Calculated properties

crystal & case & functional & remark & transition level below conduction band (+1/-1, between each charge's most stable site, counting only the hydride at -1) [eV] \\
\hline
interstitial H in amorphous InGaZnO4 & mean over samples & HISS & a learned potential made the glass; not checked against measurements & -0.51 \\